Calculated properties

Compound  Case  Theory  Si–H(leaving group) Wiberg bond index  Intrinsic atomic orbital partial charge on the central silicon atom [e]  net atomic charge of the leaving H from IAO population analysis [e]
the third intermediate in the aqueous oxidation of the Si-H bond of SiH(NH2)2-H (a cluster model of hydrogen-rich nitride or polysilazane) by HO2⁻  3 further explicit waters, etchant at 1 mol/L, multistep oxidation; at this point: adduct  ωB97M-V/SMD//B3LYP-D4  0.76  1.27  -0.31